DFT results

* orthorhombic Y2NiZnSi2 in Pmm2, at 7.5 GPa: HSEsol calculated E_g 0.00 eV